Calculated properties

B3 BeTe by WC → electron effective mass m* 0.35 m0
LuPt5As (space group P4/mmm) by PBEsol (remark: without LO-TO splitting) → ω_max(Γ) 240 cm⁻¹
Hf4TiSe5Te5 (space group P3m1), +0.75% uniaxial strain along [1-100] by r²SCAN+rVV10 → near-Fermi-level density of states (DOS, window half-width ≈ 0.4 eV) 0.264 states/eV per atom, E_strained − E_unstrained 0.295 meV/atom, uniaxial stress σ (positive in tension) 0.594 GPa
HfCr4In3 (space group P4/mmm) by AM05 → total magnetic moment per atom 1.27 Bohr magnetons per atom
LaCeCu2Ge2 (space group P-6m2) by PBEsol → mean atomic volume 20.4 Å³/atom
ordered Ge0.4Si0.6 (space group Imma) by TASK → theoretical lowest direct bandgap 0.818 eV
Ti2W2Co2NiPt (space group Cmmm) by mBEEF (remark: doubtful: it includes the strain energy of another functional's geometry) → formation energy from the elements -0.22 eV atom⁻¹
InGaAl2Sb4 (space group P222), +3.38% shear strain between [010] and [100] by PBEsol → near-Fermi-level density of states (DOS, window half-width ≈ 0.2 eV) 0.387 states/eV per atom, E_strained − E_unstrained 2.500 meV/atom, shear component of the stress tensor 0.904 GPa
TaMnAu6 (space group C2/m) by HSE06 → total magnetic moment per atom 0.59 Bohr magnetons per atom
TiAuTl2 (space group P4/mmm) by PBEsol → near-Fermi-level density of states (DOS, window half-width ≈ 0.2 eV) 0.550 states/eV per atom, avg. Fermi velocity vF 4.284 10⁵ m/s
Zr2IrRu3 (space group R-3m), -0.75% biaxial strain in the (0001) plane by LDA (remark: doubtful: the average over energy may be far from the value at the Fermi level itself, and can even change the other way) → near-Fermi-level density of states (DOS, window half-width ≈ 0.2 eV) 1.103 states/eV per atom
Sc2AlNbO7 (space group C2/m), C2/m order with 100% unlike pairs by HSE12 (remark: doubtful: it includes the strain energy of another functional's geometry) → E − E(Cm ordering) 8.524 meV/atom